First-principles data

According to HSE06, Be37Si5P26 (No. 21) has a theoretical E_gap of 1.24 eV.